Calculated properties

r²SCAN predicts that orthorhombic ScSe3Y [#62] has an Y rms displacement from equilibrium along a, ⟨u_a²⟩^(1/2), at 298 K of 0.086 Å, an rms displacement of Y along the b axis at 298 K of 0.137 Å, a r.m.s. amplitude of thermal vibration of Y along the c-axis at T = 298 K of 0.107 Å, a Sc rms displacement from equilibrium along a, ⟨u_a²⟩^(1/2), at 298 K of 0.088 Å, an rms displacement of Sc along the b axis at 298 K of 0.095 Å and a r.m.s. amplitude of thermal vibration of Sc along the c-axis at T = 298 K of 0.099 Å.
r2SCAN+rVV10 gives monoclinic FO6P2Sb [#15] a volume per atom of 14.7 Å3/atom.